Simulation summary

Formula & Symmetry & Case & Functional & Remark & Result \\
\hline
magnesium oxide & #225 & Rh$_\text{Mg}$ center, total spin moment of 1 μB in the +2 charge state and 0 μB in the +1 charge state & DD-r2SCAN & the carrier changes its orbital on the way; such barriers missed their lab check, and real ones can be far lower & Marcus hole-capture barrier, q = +1 0.04 eV \\
hafnium oxide & #29 & C$_\text{O}$ center, O site, CN = 4 (Hf), d$_{avg}$ = 2.18 Å, M = 0 μB (q = +2), 1 μB (q = +1), metastable at q = +2 & DD-r2SCAN & a lower electronic state was found; such barriers missed their lab check, and real ones can be far lower & Marcus barrier for electron capture in charge state +2 1.03 eV; E$_b$,p (classical, CC diagram, q = +1 before capture) 0.55 eV; Marcus hole-capture barrier, q = +1 0.40 eV \\
hexagonal La2O3 & P-3m1 & C on O's site, net spin 0 μB at charge +6 and 1 μB at charge +5, in a metastable form at charge +5 & r2SCAN meta-GGA & it has rearranged away from the named sites; one charge is never the lowest (negative U); an unsure charge correction; one vibration describes it poorly; such barriers missed their lab check, and real ones can be far lower & Marcus barrier for electron capture in charge state +6 0.20 eV \\
β-Ga2O3 & C2/m & interstitial H next to interstitial O, net spin 1 μB at charge 0 and 0 μB at charge -1, in a metastable form at charge -1 & DD-r2SCAN & one charge is never the lowest (negative U); the host also self-traps holes; such barriers missed their lab check, and real ones can be far lower & Marcus hole-capture barrier, q = -1 0.17 eV \\
w-aluminum nitride & - & W$_\text{Al}$ center, total spin moment of 2 μB in the +1 charge state and 3 μB in the 0 charge state & HSE06 hybrid DFT & the spin is unsure; other motions may carry the capture; such barriers missed their lab check, and real ones can be far lower & Marcus barrier for electron capture in charge state +1 0.08 eV \\
silicon-I & - & Te$_\text{Si}$–C$_\text{Si}$ complex, total spin moment of 1 μB in the +1 charge state and 0 μB in the 0 charge state & DD-r2SCAN & such barriers missed their lab check, and real ones can be far lower & Marcus barrier for electron capture in charge state +1 0.55 eV; Marcus hole-capture barrier, q = 0 0.36 eV \\
c-indium oxide & - & V$_\text{O}$–N$_\text{O}$ complex, total spin moment of 0 μB in the +3 charge state and 1 μB in the +2 charge state, with a metastable structure in the +2 charge state & HISS & one charge is never the lowest (negative U); the pair isn't bound at some charges; the host also self-traps holes; from an extrapolated curve; such barriers missed their lab check, and real ones can be far lower & Marcus hole-capture barrier, q = +2 2.06 eV \\
HZO & #7 & Fe$_\text{Hf}$ center, total spin moment of 5 μB in the -1 charge state and 4 μB in the -2 charge state & HSE06 hybrid DFT & such barriers missed their lab check, and real ones can be far lower & Marcus barrier for electron capture in charge state -1 0.41 eV \\
hexagonal gallium nitride & - & V$_\text{Ga}$–Fe$_\text{Ga}$ complex, total spin moment of 2 μB in the 0 charge state and 3 μB in the -1 charge state & DD-r2SCAN & the spin is unsure; may be a broken-symmetry spin state; the carrier changes its orbital on the way; such barriers missed their lab check, and real ones can be far lower & Marcus barrier for electron capture in charge state 0 1.05 eV \\
anatase titanium dioxide & #141 & Cu$_\text{Ti}$ center, total spin moment of 5 μB in the +2 charge state and 4 μB in the +1 charge state & HISS & the same atoms are lower as another defect; a lower electronic state was found; a real capture probably passes through an excited state; such barriers missed their lab check, and real ones can be far lower & Marcus barrier for electron capture in charge state +2 0.93 eV \\
3C-SiC & F-43m & Pt on Si's site, net spin 1 μB at charge +1 and 2 μB at charge 0 & HSE06 hybrid DFT & the spin is unsure; such barriers missed their lab check, and real ones can be far lower & Marcus barrier for electron capture in charge state +1 0.44 eV; Marcus hole-capture barrier, q = 0 0.70 eV \\
bixbyite yttrium oxide & - & Bi$_\text{Y}$ center, Y site, CN = 6 (O), d$_{avg}$ = 2.28 Å, M = 0 μB (q = -2), 1 μB (q = -3), metastable at q = -3 & r2SCAN meta-GGA & one charge is never the lowest (negative U); one charge would lose its carrier to a band; the host also self-traps holes; from an extrapolated curve; such barriers missed their lab check, and real ones can be far lower & Marcus hole-capture barrier, q = -3 2.33 eV \\
zinc-blende indium phosphide & #216 & Pd$_\text{In}$ center, total spin moment of 3 μB in the 0 charge state and 2 μB in the -1 charge state & r2SCAN meta-GGA & the spin is unsure; such barriers missed their lab check, and real ones can be far lower & Marcus barrier for electron capture in charge state 0 0.20 eV; Marcus hole-capture barrier, q = -1 0.27 eV \\